{"compound": "AlGa3Mg2O8", "space_group": "Imm2, orthorhombic", "system": "Ge(Ga) (6-fold site), sublattice concentration 1/6", "method": "PBE", "remark": "doubtful: it includes the strain energy of another functional's geometry", "substitution energy [eV]": 2.30}
{"compound": "AuIn2Sb3(010) slab", "space_group": "Imm2, orthorhombic", "system": "thickness t = 20.9 Å", "method": "r2SCAN+rVV10", "work function Φ [eV]": 4.88}
{"compound": "CuCoGeSi", "space_group": "Pmc21, orthorhombic", "method": "PET-OMat-S (machine-learned potential)", "cell volume per atom [Å3/atom]": 13.4}
{"compound": "rock salt LaAs", "method": "PBE", "a-axis length [angstrom]": 6.194, "experiment": "a = 6.13 Å (NaCl type (B1))"}
{"compound": "SnHfSr2O6(100) slab", "space_group": "I4/m, tetragonal", "system": "thickness t = 8.5 Å", "method": "r2SCAN+D3(BJ)", "ionization potential (IP) [eV]": 6.25}
{"compound": "SrZrO3", "space_group": "Imma", "method": "r2SCAN", "remark": "doubtful: it includes the strain energy of another functional's geometry", "heat of formation [eV per atom]": -3.64, "experiment": "SrZrO3 (Pnma): formation enthalpy -422.6 kcal/mol, or -3.665 eV/atom (298 K)"}
{"compound": "BN", "system": "sheet", "method": "r2SCAN", "CBM depth below vacuum [eV]": 0.79}
{"compound": "cristobalite-like GeSe2(110) slab", "space_group": "I-42d, tetragonal", "system": "thickness t = 14.3 Å", "method": "PBE", "CBM depth below vacuum [eV]": 4.55}